Simulation summary

HSE06 run on Cu₅Ge [Cmmm, no. 65], (1 0 0) facet, 5.5 Å slab finished: vacuum work function = 4.6 eV
HSE06 run on ScInN2 [Pm], Ga substituting for In (site 1 of 3), 1 in 6 finished: calculated largest gap near EF = 2.506 eV, calculated occupied-unoccupied gap = 2.506 eV
optB86b-vdW run on La3Ru2Cu4 [C2/m], (110) surface, 7.8 Å film finished: vacuum work function = 3.3 eV
r²SCAN run on Ba₃NbFe₂O₉ [P3̄m1, no. 164], neutral vacant Ba site (VBa) (site 1 of 2), 30-atom host supercell finished: total spin magnetic moment of the cell = 16.07 μ_B, maximum atom-resolved spin moment = 3.503 μ_B